Compound  Symmetry  Functional  Lowest optical phonon at the zone centre (negative if imaginary) [cm⁻¹]  Mean lattice thermal conductivity at 300 K [W/(m K)]  Lattice thermal conductivity across the c axis at 300 K [W/(m K)]  Lattice thermal conductivity along the c axis at 300 K [W/(m K)]  Mean lattice thermal conductivity at 300 K with a single isotope of each element [W/(m K)]
CaB2SnO6  R-3  PBEsol  164.0  10.38  12.01  7.103  10.63